formula  space group  system  method  remark  result
AuLa2Ge  P4/mmm, tetragonal  neutral La-on-Au antisite defect (La_Au), supercell of 32 atoms  DFT (PBEsol)  -  mean outward shift of the defect site's first shell of neighbours 0.152 Å; largest shift of a host atom 0.264 Å
HfZr4Zn  P4/mmm  (101) surface, 12.2 Å film  r2SCAN+SOC  doubtful: it includes the strain energy of another functional's geometry  surface energy 1.85 J/m2
CuSn3O4  Amm2, orthorhombic  two-dimensional structure, 1L nanosheet  r2SCAN+SOC  -  density of states within about 0.2 eV of the Fermi level 0.092 states/eV per atom
GaPdCaSr  C2, monoclinic  Ge atom occupying a Ga lattice site (Ge_Ga), on 1 of 7 sublattice sites  DFT (r2SCAN)  -  lattice constant a 4.415 Å; lattice constant b 11.36 Å; lattice constant c 4.399 Å; mean distance from the doped site to its 2 nearest neighbours 2.569 Å; change in volume per atom -0.465 %
Y4IrAg3  P4/mmm  (110) surface, 12.4 Å film  r2SCAN+rVV10  -  work function 3.46 eV
AuPd3Ca  Imma, orthorhombic  -  DFT (r2SCAN)  -  lattice constant a 5.287 Å; lattice constant b 7.447 Å; lattice constant c 9.490 Å
Ga4NP3 (11-20) surface  P3m1, trigonal  thickness t = 9.2 Å  DFT (PBEsol)  -  ionization energy 5.31 eV
ordered Si0.5Ge0.4Sn0.1  Cm, monoclinic  neutral Sn-on-Ge antisite defect (Sn_Ge) (next to 2 Ge, 1 Si and 1 Sn), vs. pure elements, 30 atoms/cell  PET-OMat-S (machine-learned potential)  -  formation energy 0.37 eV
PdSeO3  -  neutral Pd-on-Se antisite defect (Pd_Se) in a sheet, supercell of 40 atoms  MS-PBEl  -  theoretical widest gap near the Fermi level 0.585 eV; theoretical gap between filled and empty levels 0.585 eV
Ag3PSe4  P-43n, cubic  Mo atom occupying a P lattice site (Mo_P), on 1 of 4 sublattice sites  optB88-vdW  doubtful: it includes the strain energy of another functional's geometry  substitution energy -0.14 eV
SnZnS2  Cm  -  MS-PBEl  -  mean electron effective mass 0.34 m_e
Y3ScAl2N6  C2/m  -  r2SCAN+D3(BJ)  doubtful: it includes the strain energy of another functional's geometry  energy of mixing from Sc2AlN3 and Y2AlN3 in the C2/m structure 43.10 meV/atom
Sr2SbBr  R-3m  (11-20) surface, 9.5 Å film  DFT (r2SCAN)  -  theoretical smallest direct gap 1.262 eV
NiHf4Si  I422, tetragonal  neutral Hf vacancy (V_Hf), vs. pure elements, 24 atoms/cell  DFT (PBEsol)  -  formation energy 3.28 eV
In2Ag2Au3 (100) surface  C2/m, monoclinic  thickness t = 11.8 Å  DFT (PBEsol)  -  mean distance to the nearest neighbour 2.804 Å; distance between the film's outermost nuclei 10.49 Å; shortest distance between two atoms 2.789 Å
ZrSbSe  Immm, orthorhombic  -  PET-OMAD-S (machine-learned potential)  -  lowest optical phonon at the zone centre (negative if imaginary) 67.64 cm⁻¹
Hf2TiSe6  -  neutral Ti vacancy in a sheet, 36-atom cell  optB86b-vdW  -  work function 6.18 eV
Pt4TiS4Se6  P3m1, trigonal  -  SCAN+rVV10  -  density of states within about 0.4 eV of the Fermi level 0.181 states/eV per atom
Ir4Sc2Mg2B  I4/mmm, tetragonal  C atom occupying a B lattice site (C_B), on 1 of 4 sublattice sites  hybrid DFT (HSE06)  -  substitution energy 1.66 eV
La3Y2Au3  -  (001) film, about 11 Å thick (on the ordered crystal's own axes), with Gd for the outermost Y  hybrid DFT (HSE06)  -  work function 2.80 eV
BZrN2Cl  I-4m2, tetragonal  -  DFT (PBEsol)  -  bulk modulus 142 GPa
CsVSe3  C2221  -  DFT (r2SCAN)  -  theoretical band gap 0.00 eV
Pb3TiCa2O10  P-1, triclinic  -  LDA+U  -  hole mass (harmonic mean over directions) 2.490 m_e
Sb2Se2Te  R-3m, rhombohedral  W atom occupying a Sb lattice site (W_Sb), on 1 of 14 sublattice sites  PBEsol+SOC  doubtful: the moment doesn't fit the electron count, so bands are partly filled on this k-mesh  theoretical gap between filled and empty levels 0.000 eV